Computed values

- one Ti atom filling a monovacancy 0.3 Å beneath the Ru(10-11) surface: rev-vdW-DF2 Ti height above the topmost atoms of the clean surface -0.14 angstrom, distance of Ti from the ideal lattice position 0.23 angstrom, nearest-neighbor Ti–Ru distance 2.54 angstrom, Bader charge of the titanium atom 1.22 e, maximum host-atom displacement 0.07 angstrom
- Ti_Mo in MoSi2(110) (tetragonal, Mo/Si termination, site depth 2.3 Å): rev-vdW-DF2 Ti height above the topmost atoms of the clean surface -2.24 angstrom, distance of Ti from the ideal lattice position 0.07 angstrom, nearest-neighbor Ti–Si distance 2.63 angstrom, nearest-neighbor Ti–Mo distance 3.11 angstrom, Bader charge of the titanium atom 1.09 e, maximum host-atom displacement 0.08 angstrom